Compound; Space group; Case; Method; Remark; Result
hafnium disilicide; Cmcm; free-standing (110) nanofilm (thickness 0.47 nm), 8 atomic layers, symmetric Si termination, as-cut d12 = 0.38 Å to the subsurface Si layer; r2SCAN; -; density of states at the Fermi level 0.395 states/(eV atom)
interstitial hydrogen near the SiO₂/Si(111) heterointerface; -; z = 3.4 Å into a-SiO₂ (z = 0 at interface 1), nearest bonded atoms 1 O at q = +1 and 1 Si at q = -1; HSE06; "one site in one model; shallow levels aren't counted; includes a wider rearrangement of the stack; its rebonding leaves an atom further out short of a bond"; "stable charge state q for EF = EV (Si) 1 e; stable defect charge at the n-type limit of the Si gap (EF = E_CBM) -1 e"
interstitial hydrogen close to the interface between Al₂SiO₅ and GaN(0001); -; GaN(000-1) N-face/amorphous Al₂SiO₅, interface 2, 3.3 Å into the Al₂SiO₅, bonds to 1 O (q = +1), to 2 Al (q = -1), EF at EV of GaN, chemical potential from H₂ molecules; HSE06; "one site in one model; not checked against measurements"; "formation energy (q = +1) -2.64 eV; formation energy (q = 0) 2.47 eV"
boron nitride; F-43m; substitutional nickel impurity at the boron site (NiB), charge -1, spin 1, about Cs symmetry, nucleus: B with 4 N at 1.51 to 1.59 Å, 2.59 Å from the atom with the most spin, mean of 2 alike; r2SCAN on HSE06 geometries; -; "¹¹B quadrupolar coupling constant CQ -0.58 MHz; site spin magnetisation (Voronoi-cell integration) 0.003 electrons"
β-silicon nitride; P6₃/m; complex formed by a nitrogen monovacancy and a substitutional oxygen impurity at the nitrogen site (VN–ON), 3-fold Si-coordinated N site (mean distance 1.73 Å) and 3-fold Si-coordinated N site (mean distance 1.74 Å), total magnetic moment 0 μB for q = +2 and 1 μB for q = +1, metastable configuration for q = +2; HISS; "one charge is never the lowest (negative U); the pair isn't bound at some charges; this method missed its lab check"; "ε(2+/1+) − Ev 2.31 eV; Ec − ε(2+/1+) 4.31 eV"
[RuO(C₂O₄)(H₂O)₃] (solvent: water); -; "octahedral, triplet, ligand bound by 2 carboxyl O; ligand, in any protonation state: oxalate"; ωB97M-V/SMD//B3LYP-D4 with no outer waters; -; "IAO-derived charge on the ruthenium atom 1.45 e; intrinsic atomic orbital charge on the oxalate ligand -1.33 e; mean IAO fragment charge per aquo ligand 0.18 e; intrinsic atomic orbital (IAO) partial charge of the oxo ligand -0.64 e; highest IAO charge on any H atom 0.448 e; spin population on Ru 1.21"
gas-phase dissociative electron attachment e⁻ + SnMe3(OSiH3) → SnMe2(OSiH3)⁻ + CH3; -; -; CCSD(T)//ωB97X-D3(BJ); not checked against measurements; thermochemical threshold at 0 K 0.73 eV
single O adatom on unpassivated W-terminated WC(0001); -; -; rev-vdW-DF2; the same calculation in r2SCAN+rVV10 missed its lab check on barriers; ΔE_hop, easy direction 1.014 eV
gas-phase dissociative electron attachment e⁻ + Co(tBu-dad)2 → Co(tBu-dad) + tBu-dad⁻; -; tBu-dad: 1,4-di-tert-butyl-1,4-diazabutadiene; r2SCAN-D4//ωB97X-D3(BJ); "not checked against measurements; a ground state's spin is unsure"; thermochemical threshold at 0 K 3.17 eV
amorphous GaZnO_x (Ga/Zn = 2/1); -; Ga atom (bonded to 4 O at 1.81 to 1.92 Å), pristine, quenched model 8; r2SCAN with semicore states; "such values missed their lab check; a learned potential made the glass"; ⁷¹Ga NMR quadrupolar coupling parameter C_Q -25.5 MHz
*CH₃C(CH₂)OH → *CH₃C(CH)OH + *H on NiAl(100) (Al-terminated); -; -; harmonic transition-state theory on r2SCAN+rVV10//rev-vdW-DF2; "the same calculation in rev-vdW-DF2 missed its lab check on barriers; further bonds break past the saddle"; "log10(k1/s⁻¹), forward step, T = 200 °C -1.9; log10(k1/s⁻¹), forward step, T = 300 °C 0.7; log10(k1/s⁻¹), forward step, T = 400 °C 2.5; log10 of the backward rate constant in site⁻¹ s⁻¹ at 300 °C and unit coverages 2.7; log10 of the reactive sticking probability at 300 °C 0.0"
amorphous InZnO_x (In/Zn = 1/2); -; "O atom (neighbours Zn at 1.89 Å (which has 3 O), Zn at 2.07 Å (4 O), In at 2.29 Å (6 O), In at 2.32 Å (5 O); 2.3 Å from the defect) at an O vacancy (charge 0; the missing O was bonded to 5 Zn; nearest metals Zn at 1.7 Å, Zn at 1.8 Å, Zn at 2.0 Å, Zn at 2.1 Å and Zn at 2.5 Å)"; r2SCAN; "such values missed their lab check; a learned potential made the glass; it may ionize in a larger cell"; "C_Q (e²qQ/h) of ¹⁷O 2.33 MHz; asymmetry parameter η of the electric field gradient tensor 0.23"
reaction Ir(C2H4)2(Cp)* → Ir(C2H4)2* + (Cp)* on Ir(111) precovered with 1.2 (Cp) per nm²; -; A = 1.61 nm²; rev-vdW-DF2; "this method missed its lab check on clean surfaces' barriers; DFT didn't follow the whole path"; energy barrier for the surface reaction from the adsorbed initial state 0.96 eV
2H-molybdenum disulfide; P6₃/mmc; complex formed by a substitutional chlorine impurity at the sulfur site and a substitutional carbon impurity at the sulfur site (ClS–CS), 2H polytype, at the measured lattice, charge -1, atom: Mo with 1 C at 1.99 Å, 4 S at 2.40 to 2.42 Å and 1 Cl at 2.56 Å, 2.0 Å from the defect; HSE06 ΔSCF on r2SCAN geometries; such values missed their lab check, which had only other elements; Mo 3d core-level shift (CLS) referenced to the ideal bulk crystal -0.47 eV
tantalum hemicarbide; P-3m1; substitutional indium impurity at the carbon site (InC), chemical potentials bounded by the elemental phases or spontaneous vacancy formation, competing compounds not considered; r2SCAN; not checked against measurements; "dissolution energy of In from bulk In (Ta-rich) 7.77 eV; dissolution energy of In from bulk In (C-rich) 9.97 eV"
amorphous In-Zn oxide (In:Zn = 1:5); -; "Zn atom (bonded to 4 O; 3.61 Å from the defect) at an O vacancy holding one H (charge +1; as H on metal; the missing O was bonded to 1 In and 3 Zn; nearest metals Zn at 2.0 Å, Zn at 2.2 Å, In at 2.6 Å, Zn at 2.7 Å and Zn at 3.2 Å)"; r2SCAN; "not checked against measurements; a learned potential made the glass; without the cell's charged background, about 0.2 eV higher per unit of positive charge; with the core hole its sign may differ"; "initial-state ΔBE(Zn 1s) vs. the Zn mean in the defect-free film -0.16 eV; initial-state Zn 1s core-level binding energy shift relative to the same atom in the defect-free structure 0.15 eV"
amorphous In-Zn oxide (In:Zn = 2:1); -; "O atom (bonded to 4 In; 3.34 Å from the defect) at interstitial H (charge -1; as a hydroxyl; nearest metals Zn at 2.4 Å, In at 2.8 Å, In at 2.9 Å, In at 3.0 Å and In at 3.1 Å)"; r2SCAN; "such values missed their lab check; a learned potential made the glass; metals trap two of the electrons, and in HSE06 such forms are almost never as stable as charge +1"; "C_Q (e²qQ/h) of ¹⁷O 1.16 MHz; asymmetry parameter η of the electric field gradient tensor 0.74"
bare Mo(110); -; band of the C-C stretch of CH3 bonded to C (2 modes per cell) at the reacting site after the step ZnEt2 → ZnEt* + Et*, 1.1 nm² cell; rev-vdW-DF2; "such values missed their lab check in r2SCAN+rVV10; the product may have lower forms"; ω_harm (intensity-weighted mean) 973 cm^-1
H₃O⁺-promoted hydrolysis of the Si–O bond in the Al silicate model cluster SiF₃-OAl(OH)₂(H₂O) in water; -; associative pathway, 3 additional explicit waters, etchant concentration 1 mol/L; r2SCAN-D4/SMD//B3LYP-D4; "this method missed its lab check; the metal has fewer neighbors than in many solids, so may react far more easily than its film; the metal may hold too few waters; forms with a further bridge, which can be much lower, were left out"; "activation free energy at 25 °C (largest rise from the reactants or any earlier minimum) 36.5 kJ mol⁻¹; lg(k/s⁻¹) per bond from Eyring theory at 25 °C and c(etchant) = 1 mol/L 6.4"
gas-phase reaction SiF₄ + CH₃C(O)OH → SiF₃OC(CH₃)(O) + HF; -; -; ωB97X-D3(BJ); -; "298 K reaction entropy at 1 bar -9.1 J/(mol K); zero-point energy difference (products minus reactants) -8.3 kJ mol⁻¹"
interstitial oxygen just below the ruthenium (10-10) surface; -; weakest-bound of 10 O_ads per cell (14.4 nm⁻²) taken to its lowest-energy O_sub site ≤ 2.15 Å deep, the rest remaining O_ads; rev-vdW-DF2; "this method missed its lab check on pure metals; reference state: metastable, as a structure with a displaced host atom lies lower"; relative energy vs. surface O 0.03 eV
initially bare MgO(100) with 5.7 O per nm² removed and 2 Cl put in place of each; -; cell area 1.41 nm²; RPBE//r2SCAN+rVV10; a rebuilt layer, which a real surface needn't reach; vacuum-level shift ΔE_vac from the unmodified surface, with the slab-interior potential as reference 2.16 eV
6.25 cat.% Al-doped monoclinic (P21/c) ZrO₂ with charge-compensating vacancies on 1.56% of the oxygen sites and the dopants filling consecutive cation planes perpendicular to the c axis of the polar phase; -; unstrained Zr₃₀Al₂O₆₃ supercell; HSE06; not checked against measurements; mean optical dielectric constant 4.40
Nb₄N₃; I4/mmm; platinum diffusion via vacancies, on the Nb sublattice, in a pair with one Nb vacancy; r2SCAN; not checked against measurements; solute–vacancy binding energy (positive = attractive) 0.78 eV